First-principles data

crystal, case, theory, remark, "S 2p3/2 core-level binding energy (CLBE, from the surface's pre-adsorption vacuum level, aligned to one measured peak) [eV]"
"SH- and H-passivated Ge(100)-2×1 (one of each per dimer, SH lining one side of the row and H the other)", "surface S atom (bonded to Ge, and to Ti of the adsorbate; 0.2 Å below the adsorbate-free surface's top heavy atom) beside the adsorbed product of the step S-H* + TiCl4 → S-TiCl3* + HCl, θ = 0.78 nm⁻²", PBEsol ΔSCF on r2SCAN+rVV10 geometries, "its lab check passed, but had no case like this; the product may have lower forms", 166.79